Computed values

- cubic double perovskite Sr$_{2}$AlSbO$_{6}$, V$_{\mathrm{Sb}}^{0}$ center, periodic cell with 40 atoms: B3LYP calculated max. energy gap near E$_{F}$ 3.235 eV, maximum site-projected spin moment 0.563 μ_B